When LiIrS2 (space group Pnma) is calculated with r2SCAN+rVV10, the Bader charge on S is -0.71 e. We ran r2SCAN+rVV10 on Li2MoS4 (space group I-42m) and found that its Bader charge on S is -0.84 e.